Simulation summary

When Ba4Ra2As3I3 (P-1) is calculated with r²SCAN+SOC (remark: doubtful: it includes the strain energy of another functional's geometry), the ΔEf is -1.8 eV per atom.

When WZ InP (under uniaxial strain of +0.5% in the [1-100] direction) is calculated with DFT-PBEsol, the strain-induced change in total energy is 0.145 meV per atom and the σ_uniaxial (tensile > 0) is 0.439 GPa.

We ran DFT (r2SCAN) on Ti3Zr (Cmmm) and found that its N(E) within ~0.2 eV of EF is 1.621 states/eV per atom, its Fermi velocity averaged over the Fermi surface is 3.292 10⁵ m/s, its directionally averaged bare plasma frequency is 5.324 eV and its orientationally averaged ρλ figure of merit is 6.488 10⁻¹⁶ Ω m².

We ran DFT-PBEsol on AlFe4Sn2V (R-3m) and found that its lowest optical-branch frequency at the BZ center (negative for an imaginary mode) is 122.2 cm-1.

When YPtPdIn (F-43m) is calculated with hybrid DFT (HSE06), the ΔEf is -1.1 eV per atom.

We ran DFT (LDA) on Au2CuGeSr (Imm2) and found that its N(E) within ~0.2 eV of EF is 0.406 states/eV per atom.

When CuLa (P6_3/mmc) is calculated with DFT (r2SCAN), the density is 6.653 g/cm^3, the mean nearest-neighbour distance is 2.728 Å, the length of lattice vector a is 4.986 Å, the lattice constant c is 4.694 Å and the Cu-site bond length averaged over the 8 nearest neighbours is 2.918 Å.

We ran WC on Hf2NiGa3 (R-3m) and found that its N(E) within ~0.4 eV of EF is 0.735 states/eV per atom.

We ran DFT (r2SCAN) on Cu2In2MgS5 (Cm) ((010) biaxial strain, ε∥ = +4.5%, ε⊥ = 0) and found that its strain-induced change in total energy is 38.78 meV per atom and its direction-averaged in-plane stress σip (positive for tension) is 5.740 GPa.

When Ge4Si3Sn (P3m1) is calculated with DFT (r2SCAN) (remark: without LO-TO splitting), the maximum zone-center phonon frequency (no LO-TO splitting) is 455 cm-1.

When LiNbO3-type MgO3Ti (under uniaxial strain of +2% in the [11-20] direction) is calculated with DD-r²SCANH, the calculated minimum direct band gap is 5.994 eV. As measured, unstrained MgO3Ti (geikielite, R-3) has a band gap of 3.7 eV.

We ran DFT (r2SCAN) on BaCuIrZn (R3m) and found that its N(E) within ~0.2 eV of EF is 0.470 states/eV per atom, its Fermi velocity averaged over the Fermi surface is 4.756 10⁵ m/s, its Voigt–Reuss–Hill shear modulus is 24.96 GPa, its VRH Young's modulus is 66.90 GPa, its elastic stiffness coefficient c11 is 150.3 GPa and its elastic stiffness coefficient c12 is 75.65 GPa.

We ran r²SCAN-L on ClISr (P3m1) and found that its calculated band gap is 4.5 eV.

We ran DFT (r2SCAN) on Cl6Ge2RbTl (R3) (remark: doubtful: it relaxed to a cell whose proportions differ from the given one's by over 8%) and found that its elastic stiffness coefficient c13 is 6.28 GPa, its elastic stiffness coefficient c33 is 8.45 GPa, its elastic stiffness coefficient c44 is 5.19 GPa, its Poisson's ratio from the Hill-averaged bulk and shear moduli is 0.378, its aggregate compressional wave velocity VP is 1.810 km s⁻¹ and its transverse wave speed cT in a polycrystalline solid is 0.801 km s⁻¹.

We ran PET-MAD-S 1.6 (machine-learned potential) on Cs2KIn2I5 (C2/m) and found that its transverse wave speed cT in a polycrystalline solid is 1.089 km s⁻¹ and its Debye temperature (elastic) is 99.21 K.

We ran DFT-PBEsol on CCrTa (P3m1) (remark: without LO-TO splitting) and found that its maximum zone-center phonon frequency (no LO-TO splitting) is 685 cm-1.

When GaIr2Mg (Fm-3m) is calculated with DFT-PBEsol, the N(E) within ~0.2 eV of EF is 0.281 states/eV per atom and the Fermi velocity averaged over the Fermi surface is 9.041 10⁵ m/s.

When GaHfTaZn (I-4m2) is calculated with hybrid DFT (HSE06), the N(E) within ~0.2 eV of EF is 0.437 states/eV per atom and the Fermi velocity averaged over the Fermi surface is 5.637 10⁵ m/s.

We ran DFT-PBEsol on CaCl8SrZn2 (I-4) and found that its bulk modulus K is 39 GPa.

When Ta3NbN2 (P3m1) is calculated with hybrid DFT (HSE06), the calculated band gap is 0.0 eV.

When S (P3221) (+2.4% shear strain between [1-100] and [11-20]) is calculated with rVV10, the strain-induced change in total energy is 0.290 meV per atom and the shearing stress is 0.162 GPa.

When Ni2Si3Ta (P-4m2) is calculated with DFT-PBEsol, the bulk modulus K is 167 GPa.

We ran r²SCAN+rVV10 on Ge3Sc2Se2Te4 (R3m) and found that its N(E) within ~0.4 eV of EF is 0.189 states/eV per atom.

When ZrTiSe2S2 (P2/m) is calculated with r²SCAN+rVV10 (remark: doubtful: the cell and its end members may not have kept one structure), the mixing enthalpy with respect to P2/m ZrTiS4 and P2/m ZrTiSe4 is 11.73 meV per atom.

We ran BEEF-vdW on CaP4Pd2 (I4/mmm) and found that its volume per atom is 20 Å³ per atom.

When Al3GaLa (I4mm) is calculated with DFT (LDA), the N(E) within ~0.2 eV of EF is 0.436 states/eV per atom.

We ran r²SCAN+rVV10 on YAl2N3 (Imm2) and found that its volume per atom is 13 Å³ per atom.

When HfSn2 (Cmcm) is calculated with hybrid DFT (HSE06) (remark: without LO-TO splitting), the maximum zone-center phonon frequency (no LO-TO splitting) is 182 cm-1.

We ran N12 on C5Ti6 (C2/m) and found that its ΔEf is -0.8 eV per atom.

We ran hybrid DFT (HSE06) on Mg6In2C (P4/mmm) (remark: doubtful: the average over energy may be far from the value at the Fermi level itself, and can even change the other way) and found that its N(E) within ~0.2 eV of EF is 0.305 states/eV per atom.

We ran PBEsol+D3(BJ) on AsBa8Ge2P (I4/mmm) and found that its N(E) within ~0.4 eV of EF is 0.636 states/eV per atom.

When AgCuGa2S2Te2 (C2) is calculated with DFT (LDA), the ΔEf is -0.4 eV per atom.